DFT results

r²SCAN gives Mn2AlB2 MAB phase (+2% axial strain in the [100] direction) a largest Mn–ligand distance in the first coordination shell of 2.145 Å and a mean transverse normal strain of -0.611 %.
WC gives α-Sn (#227) a density of states within about 0.2 eV of the Fermi energy of 0.083 states/eV per atom.
PET-MAD-S 1.6 (machine-learned potential) predicts that hexagonal HfPd2Si (#194) has a formation energy from the elements of -0.77 eV per atom.
r²SCAN predicts that rhombohedral Cd4MgTe5 (#160) has a direction-averaged hole mass mh (harmonic mean) of 0.272 m0.
HSE06 gives trigonal BaSbAs (#156) (remark: doubtful: it includes the strain energy of another functional's geometry) a formation energy from the elements of -0.77 eV per atom.
PET-MAD-S 1.6 (machine-learned potential) gives triclinic BaB2SiSe6 (#1) a lowest zone-center optical phonon frequency (negative if imaginary) of 59.44 1/cm.
r²SCAN predicts that tetragonal V4RhAu3 (#139) (at the lattice parameters of Ta4RhAu3) has a spin polarization P close to the Fermi level of 32.82 % and a maximum local spin moment of 1.902 Bohr magnetons.
PBEsol+SOC gives NbTi3N4 (Pmmm) a density of states within about 0.2 eV of the Fermi energy of 0.411 states/eV per atom.